First-principles data

Cs2PtSb2 (Cmcm) by r2SCAN meta-GGA => Hill shear modulus 6.32 GPa, Hill-averaged Young's modulus 16.72 GPa, Poisson's ratio νH in the Hill approximation 0.323, polycrystalline longitudinal elastic wave velocity vl 2.038 km/s, polycrystalline shear wave velocity 1.043 km/s
C10H6Se2 (P-1), under 1 GPa pressure by TPSSh => calculated smallest valence-to-conduction band gap at the same k-point 2.956 eV
TaPd7 (I4/mmm), -1.5% (110) biaxial strain by r2SCAN meta-GGA => a-axis lattice constant 3.955 Å, lattice parameter c 15.26 Å, ρ 12.88 g/cm3, average nearest-neighbor distance ⟨dNN⟩ 2.721 Å, shortest Pd–X distance (X in the first shell) 2.709 Å, longest Pd bond length in the first coordination shell 2.838 Å
ScRhGe (P-62m) by HSE06 hybrid DFT => calculated band gap 0.00 eV
Hf3V2O10 (R-3m) by PET-OMat-S (machine-learned potential) => lowest ω_opt(Γ) (< 0 if imaginary) 72.93 cm⁻¹
Co2Pt2Ni3 (C2/m), [010] axis strained uniaxially by +1.6% by HSE03 => DOS within ~0.2 eV of EF 0.346 states/eV per atom, spin polarization near the Fermi level -34.62 %, maximum local spin moment 2.300 μ_B, energy relative to the unstrained structure 5.253 meV per atom, σ_uniaxial (tensile > 0) -3.361 GPa
Ta5CrMn6 (Immm) by MACE-MPA-0 (machine-learned potential) => Hill shear modulus 107.6 GPa, Hill-averaged Young's modulus 281.9 GPa, Poisson's ratio νH in the Hill approximation 0.310, polycrystalline longitudinal elastic wave velocity vl 5.531 km/s, polycrystalline shear wave velocity 2.902 km/s, θD from the mean sound velocity 401.6 K
SnZnSe2 (P3m1), under 6 GPa pressure by r2SCAN+D3(BJ) => a-axis lattice constant 3.881 Å, lattice parameter c 14.67 Å, ρ 5.936 g/cm3, average nearest-neighbor distance ⟨dNN⟩ 2.491 Å, shortest Se–X distance (X in the first shell) 2.309 Å, longest Se bond length in the first coordination shell 2.685 Å
Rb4Al5In (Imm2), +1% biaxial strain in the (001) plane by r2SCAN meta-GGA => energy relative to the unstrained structure 1.132 meV per atom, mean in-plane normal stress in the tension-positive convention 0.543 GPa
FeCoNi (Pnma) by DFT (PBEsol) => average volume per atom 10.6 Å^3/atom
C34H16 (P21/c), -0.75% (001) biaxial strain by r2SCAN+D3(BJ) => hole conductivity effective mass (directional harmonic mean) 2.479 m0
ZrOsCoGa (F-43m) by r2SCAN meta-GGA => ΔHf -0.37 eV/atom
Sc4Sn3Ge (Pmm2) by mBEEF => DOS within ~0.2 eV of EF 0.555 states/eV per atom
Sn4S6SeTe (R3m), under +5.4% shear between [11-20] and [0001] by r2SCAN meta-GGA => calculated band gap 0.37 eV
LuCu2O4 (I41/a), [001] axis strained uniaxially by -1% by DFT (PBEsol) => average volume per atom 10.4 Å^3/atom
VPt4 (C2/m) by DFT (PBEsol) => ΔHf -0.38 eV/atom